First-principles data

crystal; system; theory; remark; result
bare h-La2O3(0001); "surface O atom (bonded to 4 La; 0.9 Å below the adsorbate-free surface's top heavy atom) beside reacted HCl (split into Cl (on La) and H (on O)), surface coverage 0.83 nm⁻²"; r2SCAN on r2SCAN+rVV10 geometries; "other products may be lower; a little less sure, as it converged slowly"; Bader atomic charge q(O) in the core-hole final state, hole charge counted -0.85 e
baddeleyite-type HfO2; copper at an interstitial site adjacent to hafnium-site silicon, charge +1, atom: O with 1 Si at 1.89 Å, 1 Cu at 2.05 Å and 2 Hf at 2.19 to 2.39 Å, 1.9 Å from the defect; r2SCAN; -; "ground-state partial charge on oxygen from Bader analysis -1.42 e; O Bader charge variation ΔQ with respect to the perfect lattice -0.12 e"
hydroxyl-covered monoclinic ZrO2(-111) with a bridging OH density of 4.5 × 10¹⁴ cm⁻²; "surface O atom (bonded to 2 Zr; 0.4 Å below the adsorbate-free surface's top heavy atom) beside the adsorbed product of the step O-H* + (O)2Zr(C5H5)(NMe2)* → (O)3Zr(C5H5)* + HNMe2 (earlier: ZrCp(NMe2)3 binds at O-H and loses NMe2 as HNMe2, then the grafted group loses NMe2 as HNMe2 to another O-H), surface coverage 0.75 nm⁻²"; r2SCAN on r2SCAN+rVV10 geometries; the product may have lower forms; "initial-state Bader charge of O (no core hole) -1.21 e; Bader atomic charge q(O) in the core-hole final state, hole charge counted -0.75 e"
am-SiO2 with a surface OH concentration of 4.1 per nm²; "surface O atom (bonded to H and Si, and to Al of the adsorbate; 0.5 Å below the adsorbate-free surface's top heavy atom) beside the adsorbed product of the step O-H* + O-AlBr2* → (O)2AlBr* + HBr (earlier: AlBr3 monomer binds at O-H and loses Br as HBr), surface coverage 0.69 nm⁻²"; r2SCAN on r2SCAN+rVV10 geometries; "one small patch, and a learned potential made the glass; the surface is metastable, as it has a lower form; the product may have lower forms"; "initial-state Bader charge of O (no core hole) -1.51 e; Bader atomic charge q(O) in the core-hole final state, hole charge counted -0.93 e"